Simulation summary

* Mo2NbTa2S10 (space group P1, triclinic), I replacing S (site 5 of 10), 1 of 20 replaced: rVV10 N(E) within ~0.4 eV of EF 0.417 states/eV per atom
* Bi2BaO4 (space group R-3m, rhombohedral): r²SCAN+D3(BJ) average volume per atom 20.3 Å3/atom
* ordered Si0.5Sn0.5 (space group I-4, tetragonal), Co replacing Si (next to 4 Si), 1 of 15 replaced: r²SCAN+rVV10 (remark: doubtful: it includes the strain energy of another functional's geometry) substitution energy 1.48 eV
* SrCF (space group C2/m, monoclinic), (010)-oriented surface, slab thickness = 4.1 Å: r²SCAN+rVV10 electron affinity (EA) 1.31 eV